First-principles data

As substituting for Si at the (131) twin boundary in C54 TiSi2, substituting for Si 3.3 Å from the boundary plane, one solute atom per 0.73 nm², with a the shortest axis and c the longest
functional: r²SCAN
remark: not checked against measurements
solute binding energy relative to a substitutional site in bulk TiSi2, negative if bound: 0.10 eV